Compound; Symmetry; Case; Functional; Result
LaScH2I4; C2/m, no. 12; -; r2SCAN+D3(BJ); mean atomic volume 26.9 Å3/atom
BaFeN3; P-1, no. 2; -; r2SCAN meta-GGA; "DOS near EF (about ±0.4 eV) 0.337 states/eV per atom; near-EF spin polarization 15.32 %; largest atomic spin magnetic moment 1.130 μB"
W2Mo2P5As3; Cm; neutral P vacancy (next to 2 Mo, 1 P and 2 W), 36-atom cell; r2SCAN+SOC; DOS near EF (about ±0.4 eV) 0.334 states/eV per atom
Mg2YPd; Cmcm, no. 63; Au-for-Pd substitution, substituted fraction x = 1/6; r2SCAN+SOC; DOS near EF (about ±0.4 eV) 0.529 states/eV per atom
CrSn4Se8; R-3m, no. 166; neutral Sn vacancy (site 1 of 2), periodic cell with 26 atoms; HSE12s; "M_tot per cell 6 μB; largest atomic spin magnetic moment 3.131 μB"
Mg3SSe2; Cc; (010) surface, 18.6 Å film; HSE06 hybrid DFT; computed smallest direct gap 3.873 eV
HfSnSSe3; Pm, no. 6; two-dimensional crystal, 2L; r2SCAN+rVV10; conduction band minimum below the vacuum level 6.20 eV
SrLu2O4; Cmcm; Ca substituting for Sr, 1 in 4; PBE0; "computed maximum bandgap in the neighbourhood of the Fermi energy 5.490 eV; computed E_LUMO − E_HOMO 5.490 eV"